Q: What does hybrid DFT (HSE06) give for t-ZrO₂:Ca (P42/nmc) with 3.12% Ca on the cation sublattice and 1.56% charge-compensating V_O on the O sublattice (stress-free, one quasi-random Zr31CaO63 cell) (remark: not checked against measurements)?
A: The shortest lattice parameter of the pseudocubic cell is 5.085 angstrom, the second-longest pseudocubic lattice parameter is 5.085 angstrom and the longest cell edge in the pseudocubic setting is 5.191 angstrom.